Simulation summary

Q: What does r2SCAN molecular dynamics give for the recoil ejection of O from the surface of initially bare Al(111), then modified (added O: 7.3 per nm²) (kick along the outward normal to the O atom, which has 3 O-Al bonds to the surface and is outermost, 0.83 nm² cell at 0 K, one trajectory after a recoil of 10.56 eV)?
A: The restoring force F acting on the recoiling O atom at 4.87 fs is 4.60 eV/Å, the restoring force F acting on the recoiling O atom at 10.37 fs is 5.59 eV/Å, the restoring force F acting on the recoiling O atom at 15.98 fs is 3.84 eV/Å, the restoring force F acting on the recoiling O atom at 24.37 fs is 1.83 eV/Å, the restoring force F acting on the recoiling O atom at 34.43 fs is 1.16 eV/Å and the restoring force F acting on the recoiling O atom at 44.12 fs is 0.81 eV/Å.

Task: estimate the r2SCAN molecular dynamics result for the recoil ejection of O from the surface of fluorinated rutile SnO2(110), with 4.7 terminal F and 4.7 bridging F per nm² (kick along the outward normal to the O atom, which has 3 O-Sn bonds to the surface and lies 2.02 Å below the highest atom, 1.29 nm² cell at 0 K, one trajectory after a recoil of 9.171 eV).
Answer: restoring force F acting on the recoiling O atom at 5.19 fs 2.85 eV/Å, restoring force F acting on the recoiling O atom at 10.84 fs 6.16 eV/Å, restoring force F acting on the recoiling O atom at 16.76 fs 7.03 eV/Å, restoring force F acting on the recoiling O atom at 27.05 fs 1.68 eV/Å, restoring force F acting on the recoiling O atom at 40.04 fs 0.54 eV/Å and restoring force F acting on the recoiling O atom at 54.34 fs 0.05 eV/Å